First-principles data

Substitutional Ba on the K site in FrKCl2 (space group R-3m) (1-in-7 replacement) was studied in AM05 (remark: doubtful: it includes the strain energy of another functional's geometry), where its energy of substitution equals 0.44 eV.
A (110)-oriented film of MnFeAl2 (t ≈ 8 Å, outermost Fe atoms replaced with Ru) was studied in PBEsol, where its mean distance to the closest neighbouring atom equals 2.510 angstrom, its distance between the outermost atomic planes equals 6.737 angstrom and its nearest-neighbor distance between a substituted site and the rest of the film equals 2.517 angstrom.
Within HSE06+D3(BJ), neutral antisite Se on the S sublattice (site 3 of 3) in Hf4S3Se4Te (space group Pm) (24 atoms/cell) is found to have a calculated maximum gap around the Fermi energy of 0.448 eV and a calculated energy gap between occupied and unoccupied states of 0.448 eV.
The (010) surface of AgZnInSe3 (space group Cm) (8.3 Å film) was studied in BEEF-vdW, where its calculated lowest direct band-gap energy E_dir equals 1.249 eV.
Neutral antisite Pd on the Se sublattice (3-fold site) in Pd5Se8 (space group I-4m2) (26 atoms/cell) was studied in HSE06, where its N(E) within ~0.4 eV of E_F equals 0.298 states/eV per atom.
When undoped Ag2CdGeS4 (orthorhombic, Pna2_1, Pna21) is measured, the band gap is 2.32 eV. Substitutional Te on the S site (site 1 of 3) in Ag2CdGeS4 (space group Pmn21) (1-in-16 replacement) was studied in HSE06, where its calculated maximum gap around the Fermi energy equals 1.441 eV and its calculated energy gap between occupied and unoccupied states equals 1.441 eV.
Within LDA, Ge substituting for Al (12-fold site) in Mn3CoAl4 (space group P4/mmm) (1 in 16) (remark: doubtful: it includes the strain energy of another functional's geometry) is found to have an energy of substitution of 0.49 eV.
Substitutional Zr on the La site (9-fold site) in La4NiGa3 (space group Pmm2) (1-in-16 replacement) was studied in AM05, where its N(E) within ~0.4 eV of E_F equals 1.005 states/eV per atom.